crystal; symmetry; system; method; work function [eV]
Sc3CrC3 (001); Cmcm, orthorhombic; spin polarization neglected; DFT (PBEsol); 3.7
Zr5CuBi3 (21-30); P6_3/mcm, hexagonal; -; r²SCAN+rVV10; 4.0
SrPt5; P6/mmm; (21-30) surface; r²SCAN+rVV10; 4.1
Tm2CdPb3 (010); Cmmm, orthorhombic; -; DFT (r2SCAN); 3.6